With r²SCAN, we obtain for LaAlTeO6 [P-31c, trigonal] a shear modulus of elasticity of 66 GPa and a Young's modulus E of 173 GPa.
Calculations on Li4ZrTiN4 [P-3m1, trigonal] with r²SCAN yield a density ρ of 3.92 g/cm³, a ΔE vs. competing phases of 39 meV/atom and a cohesion energy of 4.83 eV/atom.
With r2SCAN+rVV10, we obtain for AgAuI4 [C2/c, monoclinic] a ΔHf of -0.14 eV/atom.
With a search for surface states (r2SCAN+rVV10), we obtain for α-BaCu2S2 (remark: may differ on a face or cut of like energy) a computed band gap of the surface at the semilocal level of 1.27 eV.